First-principles data

DFT-r2SCAN gives MnNiAl2 [P4/mmm] a Mn 3d partial density of states at the Fermi level per eV per Mn atom of 0.81, a Ni 3d partial density of states at the Fermi level per eV per Ni atom of 0.45 and an Al 3p partial density of states at the Fermi level per eV per Al atom of 0.22.
DFT-r2SCAN gives Pt2AuAl2 [P4/mbm] a Pt 5d partial density of states at the Fermi level per eV per Pt atom of 0.14, an Au 5d partial density of states at the Fermi level per eV per Au atom of 0.064 and an Al 3p partial density of states at the Fermi level per eV per Al atom of 0.19.
DFT-r2SCAN gives La4Au3Sn [Pmm2] a La 5d partial density of states at the Fermi level per eV per La atom of 1.08, a La 4f partial density of states at the Fermi level per eV per La atom of 0.11, an Au 5d partial density of states at the Fermi level per eV per Au atom of 0.067, a Sn 5s partial density of states at the Fermi level per eV per Sn atom of 0.025 and a Sn 5p partial density of states at the Fermi level per eV per Sn atom of 0.44.
r²SCAN+rVV10 gives YScSb2 [R-3m] an Y 4d partial density of states at the Fermi level per eV per Y atom of 0.16, a Sc 3d partial density of states at the Fermi level per eV per Sc atom of 0.16, a Sb 5s partial density of states at the Fermi level per eV per Sb atom of 0.001 and a Sb 5p partial density of states at the Fermi level per eV per Sb atom of 0.087.
DFT-r2SCAN gives Sc4ZnSnO [Cmcm] a Sc 3d partial density of states at the Fermi level per eV per Sc atom of 0.47, a Zn 3d partial density of states at the Fermi level per eV per Zn atom of 0.008, a Sn 5s partial density of states at the Fermi level per eV per Sn atom of 0.005, a Sn 5p partial density of states at the Fermi level per eV per Sn atom of 0.054 and an O 2p partial density of states at the Fermi level per eV per O atom of 0.015.
DFT-r2SCAN predicts that Ti5Os4Be [P4/mmm] has a Ti 3d partial density of states at the Fermi level per eV per Ti atom of 0.16 and an Os 5d partial density of states at the Fermi level per eV per Os atom of 0.053.
DFT-r2SCAN gives ZrRh2Pt8 [C2/m] a Zr 4d partial density of states at the Fermi level per eV per Zr atom of 0.22, a Rh 4d partial density of states at the Fermi level per eV per Rh atom of 1.70 and a Pt 5d partial density of states at the Fermi level per eV per Pt atom of 0.88.
DFT-r2SCAN predicts that Nb5Mo4Cr [P4/mmm] has a Nb 4d partial density of states at the Fermi level per eV per Nb atom of 0.46, a Mo 4d partial density of states at the Fermi level per eV per Mo atom of 0.61 and a Cr 3d partial density of states at the Fermi level per eV per Cr atom of 1.09.
DFT-r2SCAN gives Hf5Ga [Cmmm] a Hf 5d partial density of states at the Fermi level per eV per Hf atom of 1.02, a Ga 4s partial density of states at the Fermi level per eV per Ga atom of 0.014 and a Ga 4p partial density of states at the Fermi level per eV per Ga atom of 0.23.
DFT-r2SCAN gives VMnIrGa [I-4m2] a V 3d partial density of states at the Fermi level per eV per V atom of 0.90, a Mn 3d partial density of states at the Fermi level per eV per Mn atom of 0.47, an Ir 5d partial density of states at the Fermi level per eV per Ir atom of 0.51, a Ga 4s partial density of states at the Fermi level per eV per Ga atom of 0.013 and a Ga 4p partial density of states at the Fermi level per eV per Ga atom of 0.17.
DFT-r2SCAN predicts that La2Ru2Zn15 [R-3m] has a La 5d partial density of states at the Fermi level per eV per La atom of 0.50, a La 4f partial density of states at the Fermi level per eV per La atom of 0.065, a Ru 4d partial density of states at the Fermi level per eV per Ru atom of 0.80 and a Zn 3d partial density of states at the Fermi level per eV per Zn atom of 0.007.
DFT-r2SCAN predicts that Zr2Ni2Cu [Immm] has a Zr 4d partial density of states at the Fermi level per eV per Zr atom of 1.12, a Ni 3d partial density of states at the Fermi level per eV per Ni atom of 0.35 and a Cu 3d partial density of states at the Fermi level per eV per Cu atom of 0.12.
DFT-r2SCAN predicts that FeCu [Cmme] has a Fe 3d partial density of states at the Fermi level per eV per Fe atom of 0.50 and a Cu 3d partial density of states at the Fermi level per eV per Cu atom of 0.12.
DFT-r2SCAN gives PuPd2Au4 [I4/mmm] a Pu 6d partial density of states at the Fermi level per eV per Pu atom of 0.49, a Pu 5f partial density of states at the Fermi level per eV per Pu atom of 2.81, a Pd 4d partial density of states at the Fermi level per eV per Pd atom of 0.24 and an Au 5d partial density of states at the Fermi level per eV per Au atom of 0.068.
DFT-r2SCAN gives Nd2ScSi2 [P4/mbm] a Nd 5d partial density of states at the Fermi level per eV per Nd atom of 0.68, a Sc 3d partial density of states at the Fermi level per eV per Sc atom of 1.05 and a Si 3p partial density of states at the Fermi level per eV per Si atom of 0.17.
DFT-r2SCAN predicts that Ca2Rh4Ga3Ge [P-4m2] has a Ca 3d partial density of states at the Fermi level per eV per Ca atom of 0.21, a Rh 4d partial density of states at the Fermi level per eV per Rh atom of 0.37, a Ga 4s partial density of states at the Fermi level per eV per Ga atom of 0.055, a Ga 4p partial density of states at the Fermi level per eV per Ga atom of 0.32, a Ge 4s partial density of states at the Fermi level per eV per Ge atom of 0.053 and a Ge 4p partial density of states at the Fermi level per eV per Ge atom of 0.43.
DFT-r2SCAN gives BaCoGe [C2/m] a Ba 5d partial density of states at the Fermi level per eV per Ba atom of 0.19, a Co 3d partial density of states at the Fermi level per eV per Co atom of 0.57, a Ge 4s partial density of states at the Fermi level per eV per Ge atom of 0.014 and a Ge 4p partial density of states at the Fermi level per eV per Ge atom of 0.23.
DFT-r2SCAN predicts that PtCu2Au [Fm-3m] has a Pt 5d partial density of states at the Fermi level per eV per Pt atom of 0.34, a Cu 3d partial density of states at the Fermi level per eV per Cu atom of 0.12 and an Au 5d partial density of states at the Fermi level per eV per Au atom of 0.11.
r²SCAN+rVV10 gives Ba5Ga2Bi5 [C2/m] a Ba 5d partial density of states at the Fermi level per eV per Ba atom of 0.33, a Ga 4s partial density of states at the Fermi level per eV per Ga atom of 0.14, a Ga 4p partial density of states at the Fermi level per eV per Ga atom of 0.27, a Bi 6s partial density of states at the Fermi level per eV per Bi atom of 0.014 and a Bi 6p partial density of states at the Fermi level per eV per Bi atom of 0.47.
DFT-r2SCAN gives CaPd2Au [P4/mmm] a Ca 3d partial density of states at the Fermi level per eV per Ca atom of 0.25, a Pd 4d partial density of states at the Fermi level per eV per Pd atom of 0.12 and an Au 5d partial density of states at the Fermi level per eV per Au atom of 0.039.
DFT-r2SCAN gives La2ScAg [P4mm] a La 5d partial density of states at the Fermi level per eV per La atom of 0.85, a La 4f partial density of states at the Fermi level per eV per La atom of 0.10, a Sc 3d partial density of states at the Fermi level per eV per Sc atom of 0.88 and an Ag 4d partial density of states at the Fermi level per eV per Ag atom of 0.046.
DFT-r2SCAN predicts that LaPd7 [Fm-3m] has a La 5d partial density of states at the Fermi level per eV per La atom of 0.12, a La 4f partial density of states at the Fermi level per eV per La atom of 0.014 and a Pd 4d partial density of states at the Fermi level per eV per Pd atom of 0.93.
DFT-r2SCAN predicts that LiTiTe2 [P-3m1] has a Ti 3d partial density of states at the Fermi level per eV per Ti atom of 0.90, a Te 5s partial density of states at the Fermi level per eV per Te atom of 0.001 and a Te 5p partial density of states at the Fermi level per eV per Te atom of 0.14.
r²SCAN+rVV10 gives Eu3Bi4S9 [Pnma] a Eu 5d partial density of states at the Fermi level per eV per Eu atom of 0.025, a Eu 4f partial density of states at the Fermi level per eV per Eu atom of 3.10, a Bi 6s partial density of states at the Fermi level per eV per Bi atom of 0.002, a Bi 6p partial density of states at the Fermi level per eV per Bi atom of 0.045 and a S 3p partial density of states at the Fermi level per eV per S atom of 0.020.